First-principles data

optB88-vdW//r2SCAN+rVV10 gives an inhibitor layer of tris(dimethylamino)(methyl)silane (bound by SiMe(NMe2)3 + H* → SiC5H15N2* + C2H7N) on methylated amorphous SiO2 (a model of SiOCH), with 2.8 Si-CH3 and 1.4 OH per nm² (1.45 nm² cell) (remark: r2SCAN+rVV10 missed its lab check on layers' densities and losses; another form might fill its gaps; one patch of a glass that a learned potential made; the slab may have a lower form) a maximum coverage before sites run out or added molecules gain over 0.5 eV less than the first of 0.7 molecules per nm².
r2SCAN gives the point defect Mo(i) in orthorhombic Ta3N5 (remark: the spin is unsure; a lower state may be missing) an unpaired-spin count for q = +6 of 0.0, an unpaired-spin count for q = +5 of 1, an unpaired-spin count for q = +4 of 2, an unpaired-spin count for q = +2 of 0.0, an unpaired-spin count for q = 0 of 0.0 and a local magnetic moment on the Mo atom in charge state +5, within its PAW sphere of 0.79 μ_B.
HSE06 on r2SCAN geometries predicts that an O atom (bonded to 2 In, 1 Ga and 1 Zn; 3.03 Å from the defect) at interstitial H (charge +1; as a hydroxyl; nearest metals Zn at 2.5 Å, In at 2.6 Å, In at 2.7 Å, In at 2.9 Å and In at 3.2 Å) in amorphous In-Ga-Zn oxide (In:Ga:Zn = 2:1:1) (remark: such values missed their lab check; a learned potential made the glass) has an oxygen-17 quadrupolar coupling C_Q of 3.98 MHz.
RPBE//r2SCAN+rVV10 predicts that the reaction H(g) + Cl* → HCl(g) (abstraction by a radical) at a surface Ge atom on chlorine-terminated Ge(001)-2×1 surface (surface cell area 2.56 nm²) (remark: r2SCAN+rVV10 missed its lab check on barriers) has a ΔE‡ (from the adsorbed state) of 0.04 eV, a transition state energy with respect to the isolated reactants of 0.13 eV, an energy barrier of the reverse surface reaction, from adsorbed products of 1.40 eV and an energetic span δE, max(E_j − E_i) with state j after state i, desorption included of 0.13 eV.
transition-state theory on optB88-vdW//r2SCAN+rVV10 predicts that WCl5 adsorbed on a full inhibitor layer of acetic acid (bound by AcOH + NH2* → C2H3O2* + NH3; 4.3 per nm²) on a-Si3N4 with an areal density of 4.3 per nm² for NH2 and 4.3 per nm² for NH (1.16 nm² surface unit cell) (remark: not checked against measurements; one patch of a glass that a learned potential made; the slab has a lower form; with estimated vibrations) has an Arrhenius activation energy for molecular desorption (400 °C) of 0.98 eV, a log10 of the molecular desorption rate constant in s⁻¹ at 250 °C of 8.1, a log10 of the molecular desorption rate constant in s⁻¹ at 400 °C of 10.2 and a log10 of the molecular desorption rate constant in s⁻¹ at 550 °C of 11.5.
HSE06 gives the point defect Ta(Ce) in fluorite CeO2 (remark: this charge state isn't settled) a nearest-neighbour Ta–O distance, charge state +2 of 1.92 Å, a magnitude of the Ta displacement from its lattice site for defect charge +2 of 0.28 Å, a nearest-neighbour Ta–O distance, charge state +1 of 1.92 Å, a magnitude of the Ta displacement from its lattice site for defect charge +1 of 0.02 Å, a nearest-neighbour Ta–O distance, charge state 0 of 1.91 Å and a magnitude of the Ta displacement from its lattice site for defect charge 0 of 0.00 Å.
rev-vdW-DF2 predicts that the band of the S-H stretch of SH2 bonded to Zn (the 2nd highest in wavenumber of 6 such; 3 modes per cell) on zinc-blende ZnS(110) with 1 ML of H2S (one per surface Zn), one-third dissociated into SH and H (1.2 nm² supercell) has a bond length averaged over the stretching bonds of 1.377 Å.
transition-state theory on optB88-vdW//r2SCAN+rVV10 gives the reaction [C4H9S]* + MoCl5 → Cl* + [C4H9S]MoCl4 at a full inhibitor layer of butanethiol (bound by BuSH → C4H9S* + H*; 5.1 per nm²) on pristine C54-TiSi2(001) (1.57 nm² periodic slab, gas held at 10 Pa) (remark: not checked against measurements; each molecule is taken to wait as the bound ion; from a constrained structure, not a true saddle; other bonds change too; the slab has a lower form; with estimated vibrations) a log10 of the backward rate constant (s⁻¹) at 400 °C of 0.0 and a log10 of the reaction probability per impingement at T = 400 °C of -7.4.